DFT results

DFT (PBEsol) gives the chromium gallium carbide MAX phase(10-10) surface a workfunction of 4.5 eV.
r2SCAN meta-GGA gives the (001) surface of Fe5Ni2 (space group I4/mmm) a workfunction of 4.2 eV.
r2SCAN meta-GGA predicts that the AlLa3O(110) surface (space group No. 221) has a workfunction of 2.3 eV.
r2SCAN+rVV10 predicts that the MoHfSi(001) surface (space group No. 62) has a workfunction of 4.4 eV.
r2SCAN meta-GGA predicts that the (201) surface of HfAu (space group P4/mmm) has a workfunction of 4.0 eV.
r2SCAN meta-GGA gives the RhZr3(100) surface (space group No. 121) a workfunction of 3.5 eV.
r2SCAN meta-GGA predicts that the Ga16Co3Gd4(111) surface (space group No. 123) has a workfunction of 3.7 eV.
r2SCAN+rVV10 predicts that the Sc4AsTe3(201) surface (space group No. 65) has a workfunction of 3.4 eV.